First-principles data

With DFT-PBEsol, we obtain for the band of the antisymmetric deformation of CH3 bonded to Si (18 modes per cell) on amorphous SiO2 with 2.1 OSiMe3/nm² and 2.1 OH/nm² (simulation cell of 1.5 nm²) (remark: such values missed their lab check in r2SCAN+rVV10; one small patch, and a learned potential made the glass) a harmonic freq. (intensity-weighted avg.) of 1384 cm-1.
With ωB97X-D3(BJ), we obtain for gaseous AsH2Br⁺ (doublet, cation of: bromoarsine) a harmonic vibrational wavenumber (mode 1 of 6, in increasing order) of 377 cm-1, a harmonic vibrational wavenumber (mode 2 of 6, in increasing order) of 621 cm-1, a harmonic vibrational wavenumber (mode 3 of 6, in increasing order) of 633 cm-1, a harmonic vibrational wavenumber (mode 4 of 6, in increasing order) of 926 cm-1, a harmonic vibrational wavenumber (mode 5 of 6, in increasing order) of 2298 cm-1 and a harmonic vibrational wavenumber (mode 6 of 6, in increasing order) of 2345 cm-1.
With PBEsol at r²SCAN's lattice, we obtain for a pair made of the hydrogen interstitial and a nitrogen atom occupying an oxygen lattice site in wurtzite zinc monoxide in No. 186 (charge 0, Cs symmetry, local vibrational mode: the highest of 3, mainly a stretch of N-H) a harm. freq. of 3149 cm-1.
With rev-vdW-DF2, we obtain for the band of the Si-Si stretch of SiH3 bonded to Si (mixed with the motion of the slab's own bonds; one mode per cell) at the reacting site after the step SiH4(g) → SiH3* + H* (at two bonded surface atoms (bare Si and bare Si)) on (110)-oriented silicon with hydrogen surface termination outside the reaction site (simulation cell of 1.3 nm²) (remark: the product may have lower forms; less sure, as it couples to atoms that were held) a harm. freq. of 438 cm-1.
With DFT-r2SCAN, we obtain for a pair made of an oxygen atom occupying a nitrogen lattice site and a boron atom occupying an aluminum lattice site in wurtzite aluminium nitride in No. 186 (charge +1, Cs symmetry, local vibrational mode: the 2nd highest of 2) (remark: may lie within the host's longitudinal optical band) a harm. freq. of 951 cm-1 and an ω_harm (defect B: ¹¹B → ¹⁰B) of 979 cm-1.
With rev-vdW-DF2, we obtain for the band of the wag of NH2 bonded to two Si (mixed with the twist of NH2 bonded to two Si; one mode per cell) at the reacting site after the step N-H* + MoCl5 → N-MoCl4* + HCl on β-Si3N4(0001) functionalized with NH2 at 6.0/nm² and NH at 6.0/nm² (simulation cell of 1.5 nm²) (remark: such values missed their lab check in r2SCAN+rVV10; the product may have lower forms) a harm. freq. of 1231 cm-1.
Calculations on gaseous POI⁺ (doublet, cation of: iodooxophosphorus) with ωB97X-D3(BJ) yield a harmonic vibrational wavenumber (mode 1 of 3, in increasing order) of 131 cm-1, a harmonic vibrational wavenumber (mode 2 of 3, in increasing order) of 269 cm-1 and a harmonic vibrational wavenumber (mode 3 of 3, in increasing order) of 1418 cm-1.
With HSE06 at r²SCAN's lattice, we obtain for B on C's site next to interstitial O in 4H-SiC in P63mc (4H polytype, charge +1, Cs symmetry, local vibrational mode: the 2nd highest of 4, an asymmetric Si-B-Si stretch) a harm. freq. of 1023 cm-1.